Simulation summary

Nb2GaC [R-3m] by SevenNet-0 (machine-learned potential) → Voigt–Reuss–Hill shear modulus 47.66 GPa, Young's modulus (Voigt–Reuss–Hill average) 129.9 GPa, elastic stiffness c11 212.7 GPa, elastic stiffness c12 113.5 GPa, elastic stiffness c13 133.6 GPa, elastic stiffness c33 240.0 GPa
La<sub>2</sub>YBiO<sub>4</sub>Te<sub>2</sub> [Amm2], -3% axial strain in the [010] direction by DFT-r2SCAN → unit-cell parameter a 5.770 angstrom, b 5.555 angstrom, lattice parameter c 12.97 angstrom, crystal density 7.149 g/cc, average nearest-neighbor distance 2.523 angstrom, shortest bond length from O to its first coordination sphere 2.256 angstrom
Hf<sub>4</sub>NbC<sub>3</sub>N<sub>2</sub> [R-3m] by DFT-PBEsol → volume per atom 11.6 Å^3/atom
Sr<sub>3</sub>Ca<sub>3</sub>As<sub>4</sub>Sb<sub>2</sub> [P-62m] by MS-B86bl → volume per atom 31.8 Å^3/atom
Rb<sub>2</sub>MgBr<sub>2</sub>Cl<sub>2</sub> [I4/mmm] by HSE06+BSE → E<sub>b</sub>^exc of the direct-exciton ground state 0.752 eV, optical gap (lowest bright exciton) 4.878 eV, 589 nm refractive index with excitonic contributions included 1.824
Zn<sub>2</sub>SeS [P-4m2] by LAK → E<sub>form</sub> -1.01 eV atom⁻¹
Rb2SnSeTe [P21/m] by DFT-PBEsol (remark: doubtful) → absorption edge at α = 10 μm⁻¹ 1.560 eV, reflectance (589 nm) 21.48 %
Pb<sub>3</sub>Be<sub>3</sub>S<sub>2</sub>Se<sub>4</sub> [Cm] by DFT-PBEsol (remark: doubtful) → m<sub>e</sub>* 0.76 m_0
MgZnS<sub>2</sub> [P3m1] by DFT-HSE06 → m<sub>e</sub>* 0.22 m_0
Bi<sub>4</sub>Se<sub>3</sub> [R-3m] by r2SCAN+D3(BJ) → E<sub>form</sub> -0.30 eV atom⁻¹
BiFeO<sub>3</sub> [R-3c] by DFT-r2SCAN (remark: doubtful: two programs disagree under PBEsol) → net magnetic moment μ 1.00 μ_B/atom; vs experiment: BiFeO3 (perovskite): saturation moment per atom 0.01 μB (in a saturating field, 5 K, weak ferromagnetism of canted antiferromagnet, epitaxial film, SQUID magnetometry)
InAl<sub>4</sub>As<sub>4</sub>Sb [R3m] by DFT-HSE06 → E<sub>form</sub> -0.48 eV atom⁻¹
NaGaGeSe<sub>4</sub> [I-4] by DFT-PBEsol → E<sub>form</sub> -0.58 eV atom⁻¹
Ta<sub>2</sub>PdSb<sub>3</sub> [P-4m2] by PET-OMat-S (machine-learned potential) → E<sub>form</sub> -0.10 eV atom⁻¹
La2Si2O7 [Fd-3m] by DFT-r2SCAN → crystal density 5.940 g/cc, average nearest-neighbor distance 1.958 angstrom, unit-cell parameter a 9.991 angstrom, La-site bond length averaged over the 2 nearest neighbours 2.163 angstrom; vs experiment: La2Si2O7 (monoclinic, P21/c): density 4.85 g/cm³
Nb2PtPd3 [Pmm2] by DFT-HSE06 (remark: doubtful: it includes the strain energy of another functional's geometry) → E<sub>form</sub> -0.63 eV atom⁻¹